DFT results

| Crystal | Case | Functional | Remark | Core-level Al 2p3/2 binding-energy shift (relative to the substrate's own line) [eV] | Initial-state part of the Al 2p3/2 shift (relative to the substrate's own line) [eV] | Final-state (screening) part of the Al 2p3/2 shift (relative to the substrate's own line) [eV] |
|---|---|---|---|---|---|---|
| a-Al<sub>2</sub>O<sub>3</sub> (7.2 OH/nm²) | surface Al atom (bonded to 3 O, and to S of the adsorbate; 1.7 Å below the adsorbate-free surface's top heavy atom) beside reacted atomic S (turned into HOS (with OH from the slab, on Al)), 0.90 nm⁻² coverage | r2SCAN ΔSCF on r2SCAN+rVV10 geometries | its lab check passed, but had no case like this; one small patch, and a learned potential made the glass; the surface is metastable, as it has a lower form; other products may be lower | 0.44 | 0.43 | 0.01 |